a-In-Ga-Zn-O (In:Ga:Zn = 1:1:2) containing an H_i defect, mean across sites
functional: HSE06
remark: a learned potential made the glass; not checked against measurements; only 11 of 32 sites gave a value; in r2SCAN it would probably ionise first at some sites; a larger cell would probably lower r2SCAN's barrier at most sites
smallest single-jump barrier for metal-bonded H to form a hydroxyl group, charge state -1: 1.27 eV

LaIr₃ [R-3m, No. 166], at the r2SCAN equilibrium geometry
functional: r²SCAN with spin–orbit coupling + Boltzmann transport with a constant mean free path
remark: not checked against measurements
[ρ(B) − ρ(0)]/ρ(0) (orbital, B ⊥ J, mean of three axes, Bλ = 100 T nm): 2.3 %
[ρ(B) − ρ(0)]/ρ(0) (orbital, B ⊥ J, mean of three axes, Bλ = 1000 T nm): 66 %
orbital Δρ_∥/ρ_0 averaged over three axes at Bℓ = 100 T·nm: 0.94 %
orbital Δρ_∥/ρ_0 averaged over three axes at Bℓ = 1000 T·nm: 20 %

2H-WS₂, Ar interstitial
functional: r²SCAN+rVV10
nearest-neighbour Ar–S distance, charge state 0: 2.64 Å

Ir(111) surface with a 1/4 ML (2×2) oxygen overlayer in fcc hollow sites, C atom (bonded to 2 H, and to 3 Ir of the surface) of intact adsorbed CH2, adsorbed at an areal density of 0.98/nm²
functional: r²SCAN ΔSCF on r²SCAN+rVV10 geometries
remark: not checked against measurements; partly dissociated, with a bond stretched by over 18%; at best metastable, as a reacted form is lower
C 1s binding energy shift relative to C bonded to 4 H in gas-phase CH₄, with the work function of the adsorbate-free surface added: -0.91 eV
C 1s binding-energy shift excluding final-state relaxation, with the pre-adsorption surface work function added (reference: C bonded to 4 H in gas-phase CH₄): 3.94 eV
screening contribution ΔE_scr to the C 1s XPS shift from C with 4 H nearest neighbours in CH₄ vapour, after adding the surface's pre-adsorption work function: -4.85 eV

INT2 for Si–O cleavage by HF in the SiO₂ cluster model Si(OSiH₃)(OH)₂-OSiH₃ in aqueous solution, 4 further explicit waters, etchant at 1 mol/L, associative path; at this point: adduct
functional: ωB97M-V/SMD//B3LYP-D4
Si–O(leaving group) Wiberg bond index: 0.67
central Si atomic charge (IAO): 1.92 e
IAO partial charge of the leaving oxygen atom: -1.01 e
new-bond Si–F Wiberg index: 0.52

wet-etch step in which HF(aq) with HCl(aq) cleaves the Si-Si bond of Si(SiH₃)F₂-SiH₃ (cluster model of Si), alternative to the most favorable pathway found, direct with no intermediate adduct, 3 additional explicit H₂O, 1 M preformed etchant complex
functional: ωB97M-V/SMD//B3LYP-D4
remark: this method missed its lab check
ΔG‡(25 °C, largest rise from reactants or any earlier minimum): 105.1 kJ/mol

MnP-type NiSi [Pnma], S on Ni's site
functional: PBEsol
remark: it may have changed its form; not checked against measurements
E_f(ε) − E_f(0) for biaxial strain ε = -2% in the (001) plane: 74 meV

one Ca atom on free-standing pristine monolayer 1H-TaS2
functional: r²SCAN+rVV10 on rev-vdW-DF2 geometries
remark: this method missed its lab check; noisy, as this method makes the sheet falsely magnetic
binding energy at the global-minimum site with respect to the free atom, positive if bound: 4.99 eV
energy at the penetration transition state, referenced to the free atom: 0.50 eV

amorphous Ga2O3, Ga atom (bonded to 5 O; 3.31 Å from the defect) at interstitial H (charge +1; as a hydroxyl; nearest metals Ga at 2.5 Å, Ga at 2.6 Å, Ga at 2.6 Å, Ga at 3.2 Å and Ga at 3.3 Å)
functional: r2SCAN
remark: not checked against measurements; a learned potential made the glass; without the cell's charged background, about 0.2 eV higher per unit of positive charge; with the core hole its sign may differ
initial-state Ga 1s core-level binding energy shift relative to the Ga average in the defect-free film: 0.01 eV
initial-state Ga 1s core-level shift (CLS) from the same atom's binding energy in the pristine structure: -0.01 eV

CH3CH(CH3)CH3 adsorbed on Ru/Si-terminated CsCl-type RuSi(110)
functional: optB88-vdW//rev-vdW-DF2
remark: the same calculation in rev-vdW-DF2 missed its lab check
adsorption energy E_ads (negative = bound): -0.57 eV
ΔE_f [CH₄(g)/H₂(g) reference]: 1.33 eV

AlCp adsorbed on Al-terminated Al3Ti(110)
functional: r²SCAN+rVV10//rev-vdW-DF2
remark: the same calculation in rev-vdW-DF2 missed its lab check on binding energies
adsorption Gibbs free energy ΔG_ads(T, p) at T = 200 °C and p = 10 Pa, harmonic approximation: -1.10 eV
adsorption Gibbs free energy ΔG_ads(T, p) at T = 300 °C and p = 10 Pa, harmonic approximation: -0.86 eV
adsorption Gibbs free energy ΔG_ads(T, p) at T = 400 °C and p = 10 Pa, harmonic approximation: -0.62 eV

a-InGaZnO₄, O atom (bonded to 1 In and 2 Ga; 3.59 Å from the defect) at interstitial H (charge -1; as a hydroxyl; nearest metals Ga at 2.4 Å, Zn at 2.6 Å, In at 2.8 Å, Ga at 3.1 Å and Zn at 3.3 Å)
functional: HSE06 on r²SCAN geometries
remark: such values missed their lab check; a learned potential made the glass; metals trap two of the electrons, and in HSE06 such forms are almost never as stable as charge +1; includes a lasting rearrangement of the glass
¹⁷O quadrupole coupling constant (C_Q): 4.80 MHz

ferroelectric orthorhombic ZrO₂, Pt substitutional on Zr
functional: r2SCAN
net atomic charge of Pt from Bader analysis, defect charge state +2: 1.94 e
net atomic charge of Pt from Bader analysis, defect charge state +1: 1.79 e
net atomic charge of Pt from Bader analysis, defect charge state 0: 1.62 e
net atomic charge of Pt from Bader analysis, defect charge state -1: 1.31 e
net atomic charge of Pt from Bader analysis, defect charge state -2: 0.89 e
net atomic charge of Pt from Bader analysis, defect charge state -4: 0.05 e

HfO₂ (Pbcn, SG 60) with magnesium at 3.12% of cation sites, charge neutrality being kept by oxygen vacancies at 1.56% of oxygen sites, epitaxial constraint: polar phase (001), biaxial strain -2%, orientation of lowest energy for this phase, 1 SQS, Hf₃₁MgO₆₃
functional: r²SCAN+rVV10
remark: not checked against measurements
calculated bandgap energy (counting any defect levels): 4.31 eV

Mo(C₆H₆)₂* on NH-precovered Mo(110), 9.1 NH nm⁻², supercell area of 1.75 nm²
functional: rev-vdW-DF2
remark: the layer rearranges into a higher form than its reference, and a lower one may exist
d_min(C–Mo), adsorbate C to surface Mo: 2.30 Å
maximum Mo-C bond length within the adsorbate: 2.39 Å
r_max(C–C), adsorbate-internal bonds: 1.50 Å

otherwise hydrogen-terminated silicon (001)-(2×1) with one germanium atom in the nearest equivalent top site not bonded to the reaction site, reaction Cl* + H* → HCl(g) (recombinative desorption) at the two atoms of one dimer (Si-Cl and Si-H), 2.36 nm² supercell
functional: HSE06-D3(BJ)//r²SCAN+rVV10
remark: r2SCAN+rVV10 missed its lab check on barriers; a lower path may exist; no saddle was found
barrier height: 3.02 eV

gas-phase dissociative electron attachment e⁻ + Hdmap → (CH3)2NCH2C(CH3)OH⁻ + H, parent molecule: 1-dimethylamino-2-propanol
functional: CCSD(T)//ωB97X-D3(BJ)
remark: not checked against measurements
thermochemical threshold E_th(0 K): 3.93 eV

a-InGaO (In:Ga = 1:2), O atom (bonded to 1 In and 2 Ga at 1.85 to 2.08 Å), defect-free, melt-quenched sample 2
functional: LAK on r²SCAN geometries
remark: such values missed their lab check; a learned potential made the glass
¹⁷O quadrupole coupling constant (C_Q): 4.89 MHz

reaction N2H4* → NH2NH* + H* on Ru(0001) precovered with 0.6 cymene per nm², 1.59 nm² cell, cymene: p-cymene
functional: rev-vdW-DF2
remark: this method missed its lab check on clean surfaces' barriers; the clean surface's cell may differ in width
transition-state destabilization relative to the clean surface, both energies referenced to the gas (positive = less stable): 0.25 eV

third activated complex formed as the OH⁻ ion breaks the Si–N bond of Si(NH₂)₃-NH₂ (a cluster mimicking silicon nitride) in aqueous solution, 3 further explicit waters, etchant at 1 mol/L, associative path; at this point: Si-N breaks and H transfer
functional: B3LYP-D4/C-PCM
length of the Si–N bond to the leaving group: 2.378 Å
magnitude of the imaginary vibrational frequency: 117 cm^-1

ZnO, N substitutional on O, total magnetic moment 2 μB for q = +3 and 1 μB for q = +2
functional: HISS
remark: one charge is never the lowest (negative U)
ΔQ (+3/+2): 3.69 amu^½ Å
largest shift in atomic position between the relaxed +3 and +2 charge states: 0.23 Å

aqueous Si–N hydrolysis (cluster: Si(OH)₃-N(CH₃)₂, model for: SiCN, reagent: H2O, assisting species: H₃PO₄), 3 additional explicit H₂O, etchant at 1 mol L⁻¹, associative reaction path
functional: LC-ωPBE-D3(BJ)/SMD//B3LYP-D4
remark: this method missed its lab check
Gibbs energy change ΔG for forming the prereaction complex from the separated reactants at 25 °C: -24.0 kJ/mol
relative Gibbs energy of TS1 (Si-O formation, 25 °C, separated reactants taken as zero): -6.0 kJ/mol
ΔG for forming the first intermediate, an adduct, from the separate reactants at 25 °C: -13.1 kJ/mol
G_rel of intermediate 2 (adduct, 25 °C, reference: reactants at infinite separation): -17.7 kJ/mol
ΔG(TS3, Si–N cleavage + H transfer) vs. separated reactants at 25 °C: -0.5 kJ/mol
Gibbs free energy of the product complex relative to the separated reactants at 25 °C: -100.8 kJ/mol

an isolated pair of neutral C and Nb atoms, lowest electronic state found, head-on collision, by centre-of-mass energy
functional: scalar-relativistic CCSD(T)
remark: not checked against measurements
turning-point distance for a collision energy of 1 eV: 1.301 Å
turning-point distance for a collision energy of 3 eV: 1.260 Å
turning-point distance for a collision energy of 10 eV: 1.161 Å
turning-point distance for a collision energy of 30 eV: 1.015 Å
turning-point distance for a collision energy of 100 eV: 0.810 Å
turning-point distance for a collision energy of 300 eV: 0.606 Å

Si(100)-(2×1), with one Cl on each dimer atom, Al atom (in C4H10Al; bonded to 2 C, and to Cl of the surface) of reacted AlEt3 (split into C4H10AlCl (with Cl from the slab, with no bond to the surface) and C2H5 (on Si)), coverage 0.85 per nm²
functional: r²SCAN+rVV10
remark: other products may be lower
shortest Al–C bond length: 1.95 Å
maximum Al–C bond length: 1.96 Å
r(Al_ads–Cl_surf): 2.13 Å
vertical position with respect to the top non-H surface atom prior to adsorption: 2.7 Å

(0001) surface of β-Si₃N₄ bearing 6.0 chlorine atoms and 6.0 NH groups per square nanometer, reaction Cl* + BuSH → SBu* + HCl (BuSH = butanethiol), surface cell area 1.50 nm²
functional: r²SCAN+rVV10
d_TS(H–Cl) of the bond formed in the reaction: 2.50 Å
d_TS(S–Si) of the bond formed in the reaction: 2.57 Å
d_TS(Cl–Si) of the bond cleaved in the reaction: 3.03 Å
d_TS(H–S) of the bond cleaved in the reaction: 1.35 Å
lower bound on the imaginary frequency of the transition state: 103 cm^-1
ZPE(TS) − ZPE(separated reactants): 0.04 eV

anti-aligned bilayer HfSe₂ under interlayer sliding (initial stacking AbC AcB, final stacking AbC BaC), compressed along the stacking direction at 4 GPa, stacking written bottom first, anions in caps
functional: r²SCAN+rVV10
remark: this method missed its lab check
shear domain wall thickness in the FK model: 2.78 nm

the reaction Al(N(CH3)2)2(Me-amd)* → Al(N(CH3)2)(Me-amd)* + N(CH3)2* on Al-terminated RuAl(100), Me-amd: N,N'-dimethylacetamidinate
functional: rev-vdW-DF2
d_TS(Al-N), breaking bond: 3.35 Å
absolute value of the transition-state imaginary frequency, frozen slab: 115 cm^-1
q_ads(TS), net Bader charge: -0.76 e
ΔE_ZPE‡ for the forward reaction: -0.06 eV

Cl on the Cu site at the (101)[010] symmetric tilt grain boundary of θ-CuAl₂, areal solute density 1.08 atoms/nm²
functional: PBEsol + Landauer transport
remark: the same calculation in r2SCAN missed its lab check on pure metals' clean boundaries; a lower structure of the clean boundary exists
increase in resistance-area product over the clean boundary: 0.159 fΩ m²
resistance-area product: 0.797 fΩ m²
average electron reflection coefficient: 44.6 %
Landauer conductance per unit area: 0.5599 ×10¹⁵ S/m²

gas-phase reaction MoOF4 + Si(OCH3)(OSiH3)3 → MoO(OSi(OSiH3)3)F3 + CH3F, second reactant: a molecular model of a methoxy group; surface modeled: silica
functional: ωB97X-D3(BJ)
remark: the new group bends back onto the metal, which a surface may not allow
entropy of reaction at 298 K and 1 bar: -45.4 J/(mol K)
vibrational zero-point term in Δ_rH: 1.0 kJ/mol

gas-phase proton-transfer reaction TaBr₅ + N₂H₄ → Ta(NH₂NH)Br₄ + HBr
functional: PW6B95-D3(BJ)//ωB97X-D3(BJ)
remark: the same calculation in ωB97M-V missed its lab check on activation energies
relative enthalpy ΔH of the singlet TS in step 1 of 2 at 298 K (separated reactants as zero): -27.8 kJ/mol

the reaction CNH2* → NH2* + C* on Si-terminated C54-TiSi2(111)
functional: RPBE//rev-vdW-DF2
remark: not checked against measurements; the surface itself rearranges
ΔE_rxn (species adsorbed separately): -0.97 eV

amorphous HfO₂ with 6.7×10¹⁴ OH/cm², reaction O-H* + HfCp(NMe2)3 → O-Hf(C5H5)(NMe2)2* + HNMe2 (HfCp(NMe2)3 = (cyclopentadienyl)tris(dimethylamido)hafnium) at a full inhibitor layer of methanethiol (bound by MeSH + OH* → CH3S* + H2O; 3.3 per nm²), cell footprint 1.19 nm², gas pressure set to 10 Pa
functional: transition-state theory on rev-vdW-DF2//r²SCAN+rVV10
remark: not checked against measurements; a spectator ligand has slipped on or left its metal; one patch of a glass that a learned potential made; the top may be a constrained point on the way into the layer; with estimated vibrations
base-10 logarithm of the per-site net rate in s⁻¹ at 150 °C, assuming no competing reactions: -18.5
base-10 logarithm of the per-site net rate in s⁻¹ at 250 °C, assuming no competing reactions: -16.3
base-10 logarithm of the per-site net rate in s⁻¹ at 350 °C, assuming no competing reactions: -14.9